Simulation summary

At the r2SCAN with semicore states level, an O atom (bonded to 1 In and 2 Zn at 1.91 to 2.05 Å) in amorphous InGaZnO4 of low density (5.24 g/cm³) (defect-free, quenched sample 1) (remark: such values missed their lab check; a learned potential made the glass; the sign means little, as η is near 1) shows a ¹⁷O quadrupolar coupling constant C_Q of -4.35 MHz.